Calculated properties

BiLa3NTe (P2_1/m, monoclinic) | r²SCAN+rVV10 | ε1 at 633 nm: 8.8 | imaginary permittivity ε″ at 633 nm: 5.8
Rb2MoO3(SeO3) (Pnma) | r²SCAN | elastic modulus c11: 52.9 GPa | elastic modulus c12: 19.4 GPa | elastic modulus c13: 12.8 GPa | elastic modulus c22: 55.4 GPa | elastic modulus c23: 10.6 GPa | elastic modulus c33: 46.2 GPa
Sn2FeLa6 (Fm-3m, cubic) | r²SCAN | number of electrons in occupied 5d states per La atom: 2.2 | band center ε_5d − EF of occupied La states: -1.60 eV | number of electrons in occupied 4f states per La atom: 0.2 | band center ε_4f − EF of occupied La states: -1.34 eV | number of electrons in occupied 3d states per Fe atom: 6.9 | band center ε_3d − EF of occupied Fe states: -1.99 eV
CrP2O7 (P2_1/c, monoclinic) | r²SCAN+U | mean net atomic charge of Cr from Bader analysis: 2.22 e | mean net atomic charge of P from Bader analysis: 3.90 e | mean net atomic charge of O from Bader analysis: -1.43 e
ZnCaSiO4 (Cmcm, orthorhombic) | r²SCAN | average Bader volume per Ca atom: 11.3 Å3 | average Bader volume per Zn atom: 11.0 Å3 | average Bader volume per Si atom: 2.8 Å3 | average Bader volume per O atom: 14.8 Å3
SrIr2Ga3 (Cmcm) | r²SCAN | elastic modulus c11: 130 GPa | elastic modulus c12: 89.8 GPa | elastic modulus c13: 55.1 GPa | elastic modulus c22: 183 GPa | elastic modulus c23: 90.3 GPa | elastic modulus c33: 269 GPa
Cu2YCaGe2 (P-3m1, trigonal) | r²SCAN | modulus of rigidity: 40.4 GPa | elastic modulus: 103 GPa | Poisson's ratio ν: 0.27 | theoretical density: 5.57 g cm⁻³ | bulk modulus (K): 67.8 GPa | universal elastic anisotropy (AU): 1.1
Pt8Sr2As (Amm2, orthorhombic) | r²SCAN | formation enthalpy: -0.71 eV atom⁻¹
CuLiO (I4/mmm, tetragonal) | r²SCAN shifted to the HSE06 gap | computed onset energy in excess of the band gap Eg: 0.71 eV | E_onset (direct absorption, α = 10/μm): 3.10 eV | α at 589 nm (direct transitions only): 0.00 per μm | theoretical maximum power conversion efficiency of a 0.5 μm thick solar cell from direct absorption: 3.3 %
PaTl2LiS4 (P2/m, monoclinic) | r²SCAN+rVV10 shifted to the HSE06 gap | long-wavelength index of refraction: 2.66 | high-frequency dielectric constant ε∞: 7.08 | n at 589 nm: 2.89 | Δn (long-wavelength limit): 0.290 | birefringence value (Δn) at λ = 589 nm: 0.371 | E_onset (direct absorption, α = 1/μm): 2.63 eV
Bi3In3S8 (R-3m) | r²SCAN+rVV10 | plasma frequency ωp: 2.91 eV | rms band velocity at the Fermi level: 6.28 ×10⁵ m/s | ρ0λ product: 37.1 ×10⁻¹⁶ Ω m² | minimum unscreened plasma frequency: 2.34 eV | plasma frequency along the direction where it is highest: 3.16 eV | resistivity scaling figure of merit ρλ for the best axis: 32.1 ×10⁻¹⁶ Ω m²
Rh4MgSi6 (I-42m, tetragonal) | r²SCAN | resistivity × MFP, worst axis: 113 ×10⁻¹⁶ Ω m²